bare GaAs(110), F atom (in F5W; bonded to W; F-W 1.89 Å; one of 4 alike) of the adsorbed product of the step WF6 → WF5* + F*, coverage 0.74 per nm² by r²SCAN ΔSCF on r²SCAN+rVV10 geometries (remark: not checked against measurements; the product may have lower forms) => F 1s CLS in the initial-state approximation, relative to F bonded to W in isolated WF6 molecules -0.59 eV